Crystal  Symmetry  System  Theory  Remark  Result
amorphous In-Ga oxide (In:Ga = 2:1)  -  random atom, defect-free  r²SCAN ΔSCF  not checked against measurements; a learned potential made the glass  mean O 1s core-level binding-energy shift over 64 sites (relative to the O mean in the defect-free film) 0.03 eV; O 1s chemical shift with respect to the average O 1s binding energy in the defect-free film, lowest of 64 sites -0.69 eV; shift in O 1s core-electron binding energy (ΔCEBE) from the O average of the film without defects, maximum of 64 sites 1.03 eV; 1σ spread of the O 1s core-level binding-energy shift over 64 sites 0.41 eV; ΔBE(O 1s) vs. the defect-free film's O mean, avg. of the 10 sites bonded to 2 In + 1 Ga -0.18 eV; ΔBE(O 1s) vs. the defect-free film's O mean, avg. of the 10 sites bonded to 2 In + 2 Ga 0.50 eV
relaxed Si0.75Ge0.25(001) capped with SiO2  -  O atom (bonded to 2 Si at 1.59 to 1.66 Å with an angle of 132°; 3.4 Å from the defect's centre; 1.3 Å into the amorphous SiO2 from the interface) at a Ge dangling bond (backed by three Si) (charge -1; 0.4 Å into the Si0.75Ge0.25 from the interface) in a stack  HSE06 ΔSCF  atoms' shifts narrowly missed their lab check; one small model of the interface; the alloy is an ordered stand-in  E_B − ⟨E_B⟩ for O 1s (average taken inside the amorphous SiO2 without the defect) -1.66 eV
monoclinic HfO2  P21/c  N on O's site next to Sr on Hf's site, charge +3, on the O site with 3 Hf at 2.04 to 2.14 Å, atom: O with 1 N at 1.27 Å, 2 Hf at 2.24 to 2.63 Å and 1 Sr at 2.40 Å, 1.3 Å from the defect  PBEsol ΔSCF on r²SCAN geometries  such values missed their lab check; less sure, as charge may have moved towards the hole  O 1s XPS chemical shift vs. the equivalent site in the defect-free crystal 4.29 eV; O 1s core-level shift with respect to the site-averaged pristine bulk value 4.05 eV
hydroxylated hexagonal La2O3(0001) surface at a coverage of 10.0 OH nm⁻²  -  O atom (in C7H12NOZr; bonded to H and Zr; accepting 2 H bonds from O) of the adsorbed product of the step O-Zr(C5H5)(NMe2)2* + H2O → O-Zr(C5H5)(NMe2)(OH)* + HNMe2 (earlier: ZrCp(NMe2)3 binds at O-H and loses NMe2 as HNMe2), θ = 0.83 nm⁻²  PBEsol ΔSCF on r²SCAN+rVV10 geometries  not checked against measurements; one of several forms of this termination; the surface is metastable, as it has a lower form; the product may have lower forms; a little less sure, as it converged slowly  O 1s chemical shift referenced to the oxygen atom bonded to 2 H in the free H2O molecule -5.28 eV